Simulation summary

When 1T-Ta2CS2 in P-3m1 is calculated with DFT-r2SCAN, the transparency bandwidth above the lowest plasmon energy is 0.00 eV, the width of the hyperbolic energy window is 1.12 eV, the metric chroma (C*) is 8, the L* is 60, the CIELAB a* is -1 and the CIE 1976 colour parameter b* is -8. When Ag3TaTe4 in P-43m (temperature: 300, bands: hse06, carriers: holes, doping: 19) is calculated with strained cells' levels (r2SCAN, without spin-orbit coupling), the deformation potential constant for holes is 1.1 eV. We ran DFT-HSE06 on Cs2NaLiHfO4 in P-1 and found that its E_f is -2.19 eV atom⁻¹. When Zr7MnCo12ZnInSn6 in Imm2 is calculated with DFT-r2SCAN (remark: the magnetic order is undecided), the maximum local magnetic moment is 3.31 μB, the μ_0M is 0.00 T, the magnitude of the spin polarization at the Fermi level is 0.00 % and the lowest energy among non-FM spin configurations, referenced to FM is -2 meV per magnetic atom. When SnNiLi2O4 in P4122 (temperature: 300) is calculated with r2SCAN+U (remark: without scattering by spins), the largest eigenvalue of κ_lat (r2SCAN+U, phonon BTE, T = 300 K) is 4.60 W/m-K, the average lattice thermal conductivity of the isotopically pure crystal at room temperature (BTE, r2SCAN+U) is 3.95 W/m-K, the lattice thermal conductivity along the a axis at room temperature from the Boltzmann transport equation with r2SCAN+U is 3.58 W/m-K, the b-axis κ_L at room temperature from the phonon BTE with r2SCAN+U is 3.58 W/m-K and the lattice thermal conductivity along the c axis at room temperature (BTE, r2SCAN+U) is 4.60 W/m-K. We ran DFT-r2SCAN on schiavinatoite (NbBO4) (gap: HSE06, wavelength: 400, thickness: 500) and found that its calculated Kane energy parameter of the lowest vertical band-to-band transition is 0.06 eV. We ran DD-r2SCANH with spin-orbit coupling on stannite GaZn2CuS4 and found that its calculated VBM–CBM gap is 2.91 eV. We ran DFT-r2SCAN on AlBO3 in P6322 and found that its net magnetic moment μ is 0.00 μ_B/atom.